Calculated properties

- Ba4SSe3 (space group R-3m): HSE06 electron effective mass 0.42 m_e
- Sc2In3Al2N7 (space group I4mm): r²SCAN-L (remark: doubtful: the gap is so narrow that the bands may be inverted) electron effective mass 0.31 m_e